- (11-20)-oriented CsNaPH surface (P3m1, No. 156), 15.2 Å thick: hybrid DFT (HSE06) surface energy γ 0.31 J m-2
- Hf3Zr3VBi2 (P31m, No. 157): DFT (r2SCAN) length of lattice vector a 7.813 angstrom, length of lattice vector c 3.811 angstrom
- ZrPt2Se4Te2 (Cm, No. 8), sheet, 1-layer-thick film: optB88-vdW (remark: doubtful: it includes the strain energy of another functional's geometry) formation enthalpy -0.50 eV atom⁻¹
- HfZr2Ga2 (P4/mbm, No. 127): optB88-vdW DOS near EF (about ±0.2 eV) 1.117 states/eV per atom
- Mg5AgZn2 (I4/mcm): PET-OMat-S (machine-learned potential) bulk modulus K 45 GPa
- Ni2SeS3, sheet: DFT (LDA) conduction band minimum below the vacuum level 5.08 eV
- BaPbTi2O6 (Amm2, No. 38), neutral O monovacancy (V_{O}) (site 4 of 4), supercell size: 30 atoms: ωB97X calculated gap between the highest occupied and lowest unoccupied levels 5.506 eV
- (100)-oriented NdIr2Ge2 surface (P4/nmm, No. 129), 4.2 Å thick: DFT (r2SCAN) work function Φ 4.08 eV
- CdZn5Se3Te3 (Cm, No. 8), P dopant on a Se site (P_{Se}) (site 2 of 3), 1 out of 9: DFT (r2SCAN) length of lattice vector a 15.70 angstrom, b 4.193 angstrom, length of lattice vector c 9.969 angstrom, mean distance between the dopant and its 4 nearest neighbours 2.387 angstrom, per-atom volume change ΔV/V0 -0.763 %
- hexagonal YH3O3 (P6_3/m, No. 176): DFT-PBEsol calculated largest Eg near the Fermi energy 3.788 eV, calculated gap between the highest occupied and lowest unoccupied levels 3.788 eV
- (11-20)-oriented VMoN2 surface (P-6m2, No. 187), 7.0 Å thick: r2SCAN+D3(BJ)-ATM DOS near EF (about ±0.2 eV) 0.531 states/eV per atom
- MgTiNb2O8 (C2, No. 5), neutral O monovacancy (V_{O}) (site 4 of 4), 24-atom cell, chemical potentials of the pure elements: AM05 (remark: doubtful: it includes the strain energy of another functional's geometry) formation energy E_f 4.85 eV
- TiS2 (I4_1/amd, No. 141), Te dopant on a Ti site (Te_{Ti}), 1 out of 8: r2SCANh calculated largest Eg near the Fermi energy 0.442 eV, calculated gap between the highest occupied and lowest unoccupied levels 0.442 eV [experiment: undoped TiS2 (1T, P-3m1): band gap = 0.17 eV]
- ScHfGe4 (Amm2), (010) surface, 5.7 Å film: DFT (r2SCAN) (remark: doubtful: the cells may differ in a second way, such as a distortion that only some of them made, so their differences needn't come from the stated change) DOS near EF (about ±0.2 eV) 0.689 states/eV per atom
- BaO3 (Aea2), (010) surface, 10.7 Å film: DFT (r2SCAN) surface energy γ 0.41 J m-2
- (100)-oriented AuSn4Sb2 surface (C2/m, No. 12), 11.9 Å thick: DFT-PBEsol work function Φ 3.95 eV